| Compound | Space group | Case | Functional | Remark | Formation energy E_f [eV] |
|---|---|---|---|---|---|
| Sc3Si5 | P1 | Vac(Si)[0] center (3-fold site), 32-atom cell, Si-rich | hybrid DFT (HSE06) | doubtful: it includes the strain energy of another functional's geometry | 1.38 |